Computed values

With RPBE on rescaled r2SCAN geometries, we obtain for a free-standing 1.86 nm thick (100) film of NiAl in Pm-3m (13 atomic layers, both faces Al-terminated) an electronic density of states at the Fermi energy, N(E<sub>F</sub>) of 0.540 states/(eV atom).
Calculations on a freestanding [111]-oriented nanowire, 0.43 nm in diameter, of Rh (rhodium) in #225 (7 atoms per repeat) with RPBE on rescaled r2SCAN geometries (remark: functionals differ widely on its moments; another spin state competes) yield an electronic density of states at the Fermi energy, N(E<sub>F</sub>) of 3.66 states/(eV atom).
With DFT (PBEsol), we obtain for antisite disorder in ZrSi2 in Cmcm (long-range order parameter 0.89, where 1 is ordered and 0 random) an electronic density of states at the Fermi energy, N(E<sub>F</sub>) of 0.28 states/(eV atom) and an energy per atom relative to the perfect crystal of 0.131 eV atom⁻¹.
Calculations on a suspended (110)-oriented film, 1.05 nm in thickness, of RuAl (ruthenium aluminide) in #221 (5 atomic layers) with RPBE on rescaled r2SCAN geometries (remark: functionals differ widely on its moments) yield an electronic density of states at the Fermi energy, N(E<sub>F</sub>) of 1.04 states/(eV atom).
Calculations on a suspended (10-10)-oriented film, 0.76 nm in thickness, of WC (tungsten carbide) in #187 (6 atomic layers, unlike faces with the top one C-terminated) with PBEsol + non-self-consistent spin-orbit coupling on rescaled r2SCAN geometries (remark: a lower magnetic state may have been missed; functionals differ widely on its moments) yield an electronic density of states at the Fermi energy, N(E<sub>F</sub>) of 0.704 states/(eV atom).
Calculations on a freestanding [110]-oriented nanowire, 0.8 nm in diameter, of NbAs (niobium arsenide) in #109 (14 atoms per repeat, as Nb7As7) with PBEsol + non-self-consistent spin-orbit coupling on rescaled r2SCAN geometries (remark: partly reconstructed from the ideal cut) yield an electronic density of states at the Fermi energy, N(E<sub>F</sub>) of 0.388 states/(eV atom).
Calculations on a suspended (111)-oriented film, 0.92 nm in thickness, of CoSi<sub>2</sub> (cobalt disilicide) in #225 (9 atomic layers, both faces Si-terminated and cut 0.77 Å above the next Co layer) with PBEsol on rescaled r2SCAN geometries yield an electronic density of states at the Fermi energy, N(E<sub>F</sub>) of 0.839 states/(eV atom).
With PBEsol on rescaled r2SCAN geometries, we obtain for a suspended (001)-oriented film, 1.83 nm in thickness, of TiAl (titanium aluminide) in #123 (indices of the four-atom cell, 9 atomic layers, both faces Al-terminated) an electronic density of states at the Fermi energy, N(E<sub>F</sub>) of 0.939 states/(eV atom).
With LDA on PBEsol geometries, we obtain for C atoms randomly occupying interstitial sites in TiSi<sub>2</sub> (titanium disilicide) in #70 (6.2 per 100 lattice sites) (remark: a cell changed shape, which a film might not allow) an electronic density of states at the Fermi energy, N(E<sub>F</sub>) of 0.30 states/(eV atom).
Calculations on a suspended (0001)-oriented film, 1.3 nm in thickness, of TaN (tantalum nitride) in #187 (9 atomic layers, both faces Ta-terminated) with RPBE on rescaled r2SCAN geometries (remark: functionals differ widely on its moments) yield an electronic density of states at the Fermi energy, N(E<sub>F</sub>) of 0.371 states/(eV atom).
With LDA on PBEsol geometries, we obtain for randomly placed Ta vacancies in Ta2N in P-3m1 (12.1 per 100 lattice sites, or 18% of the Ta sites) an electronic density of states at the Fermi energy, N(E<sub>F</sub>) of 0.43 states/(eV atom).
With PBEsol on rescaled r2SCAN geometries, we obtain for a freestanding [100]-oriented nanowire, 0.46 nm in diameter, of Al<sub>3</sub>Ti (titanium trialuminide) in #139 (D022 structure, 4 atoms per repeat, as Al3Ti) (remark: functionals differ widely on its moments) an electronic density of states at the Fermi energy, N(E<sub>F</sub>) of 1.27 states/(eV atom).
With DFT (r2SCAN), we obtain for a freestanding [111]-oriented nanowire, 0.86 nm in diameter, of Mo (molybdenum) in #229 (10 atoms per repeat) (remark: magnetic here, unlike the bulk, perhaps spuriously; functionals differ widely on its moments; another spin state competes) an electronic density of states at the Fermi energy, N(E<sub>F</sub>) of 0.980 states/(eV atom).
With RPBE on rescaled r2SCAN geometries, we obtain for a freestanding [111]-oriented nanowire, 0.48 nm in diameter, of TiN (titanium nitride) in #225 (14 atoms per repeat, as Ti7N7) an electronic density of states at the Fermi energy, N(E<sub>F</sub>) of 0.523 states/(eV atom).
Calculations on randomly distributed Si vacancies in Ni<sub>2</sub>Si (dinickel silicide) in #62 (12.0 per 100 lattice sites, or 36% of the Si sites) with DFT (PBEsol) (remark: the lattice partly rebuilt itself on relaxing; not fully relaxed) yield an electronic density of states at the Fermi energy, N(E<sub>F</sub>) of 0.69 states/(eV atom).
With DFT (r2SCAN), we obtain for a freestanding [100]-oriented nanowire, 0.55 nm in diameter, of PtAl in #198 (8 atoms per repeat, as Al4Pt4) (remark: partly reconstructed from the ideal cut) an electronic density of states at the Fermi energy, N(E<sub>F</sub>) of 0.459 states/(eV atom).
With r2SCAN on PBEsol geometries, we obtain for O atoms randomly occupying interstitial sites in Ru (ruthenium) in #194 (12.0 per 100 lattice sites) an electronic density of states at the Fermi energy, N(E<sub>F</sub>) of 0.78 states/(eV atom).
Calculations on randomly placed Zr vacancies in ZrN in Fm-3m (12.0 per 100 lattice sites, or 24% of the Zr sites) with r2SCAN on PBEsol geometries yield an electronic density of states at the Fermi energy, N(E<sub>F</sub>) of 0.081 states/(eV atom).
With PBEsol on rescaled r2SCAN geometries, we obtain for a free-standing 0.4 nm thick (100) film of Al in Fm-3m (2 atomic layers) an electronic density of states at the Fermi energy, N(E<sub>F</sub>) of 0.514 states/(eV atom).
With PBEsol on rescaled r2SCAN geometries, we obtain for a free-standing 0.99 nm diameter [111] nanowire of Cu in Fm-3m (42 atoms per repeat) an electronic density of states at the Fermi energy, N(E<sub>F</sub>) of 0.256 states/(eV atom).
With LDA on PBEsol geometries, we obtain for Mo<sub>80</sub>P<sub>20</sub> (amorphous) (melt-quenched) (remark: a learned potential made the glass) a D(E<sub>F</sub>) of 0.75 states/(eV atom).
Calculations on amorphous Ir65O35 (melt-quenched) with r2SCAN on PBEsol geometries (remark: its elements have begun to separate, so it may depend on the cell's size; a learned potential made the glass) yield a D(E<sub>F</sub>) of 0.78 states/(eV atom).
Calculations on a freestanding [100]-oriented nanowire, 1.26 nm in diameter, of WSi<sub>2</sub> (tungsten disilicide) in #139 (30 atoms per repeat, as W10Si20) with RPBE on rescaled r2SCAN geometries yield an electronic density of states at the Fermi energy, N(E<sub>F</sub>) of 0.516 states/(eV atom).
Calculations on a free-standing 0.77 nm diameter [111] nanowire of Ag in Fm-3m (19 atoms per repeat) with DFT (r2SCAN) yield an electronic density of states at the Fermi energy, N(E<sub>F</sub>) of 0.326 states/(eV atom).